α-cristobalite SiO2(101) with 4.9 single silanols per nm², band of the Hf-O stretch of O bonded to Hf and Si (mixed with the Si-O stretch of O bonded to Hf and Si; one mode per cell) at the reacting site after the step Hf-O-H* + SiMe3(NMe2) → Hf-O-SiMe3* + HNMe2 (earlier: HfCl4 binds at O-H and loses Cl as HCl, then H2O replaces the grafted group's Cl with OH, releasing HCl (three times)), 1.6 nm² cell / GGA-PBEsol (remark: not checked against measurements; another conformer than in r2SCAN+rVV10; a dipole slope is far from the other methods'; the product may have lower forms; rough, from few k-points) / IR intensity per cell summed over both in-plane directions: 1.3 km/mol